DFT results

Crystal; System; Functional; Net spin on all the Ga atoms [electrons]; Net spin on all the Li atoms [electrons]; Net spin on all the O atoms [electrons]; Net spin on all the Zr atoms [electrons]
β-Ga2O3; substitutional Zr impurity at the Ga site neighboring a substitutional Li impurity at the Ga site (ZrGa–LiGa), charge 0, spin 1/2, on the Ga site with 4 O at a mean 1.84 Å and the Ga site with 6 O at a mean 2.00 Å, about C1 symmetry; r2SCAN on HSE06 geometries; -0.02; 0.00; 1.03; 0.00